1. amorphous InGaZnO4 (cooled at 270 K/ps), O atom (bonded to 1 Ga and 3 Zn at 1.87 to 2.15 Å), defect-free, quenched sample 4: r2SCAN with semicore states (remark: such values missed their lab check; a learned potential made the glass) ¹⁷O QCC (C_Q) -2.85 MHz